r²SCAN+rVV10 gives a neutral N monovacancy (site 1 of 3) in hexagonal Nb4VN5 (P-6m2, No. 187) (40-atom supercell) an average DOS within approximately ±0.4 eV of the Fermi level of 0.212 states/eV per atom.

OFR2 gives W at the Nb position (site 1 of 2) in trigonal NbMo3N4 (P3m1, No. 156) (16.7% W substitution) an average DOS within approximately ±0.4 eV of the Fermi level of 0.372 states/eV per atom.